DFT results

[r2SCAN] InCu2Mg3 (P4/mmm), ε_biax = +1.5% in the (001) plane (remark: doubtful: the k-mesh, or the interpolation on it, may be too coarse; without LO-TO splitting): highest phonon wavenumber at q = 0 (without LO–TO splitting) = 274 1/cm